First-principles data

* CdSn7O8 (Pmm2): vdW-DF3-opt2 D(E) averaged from about 0.4 eV below to about 0.4 eV above EF 0.112 states/eV per atom
* Ta2MoVS8 (Pmm2): rVV10 ΔEf -1.1 eV atom⁻¹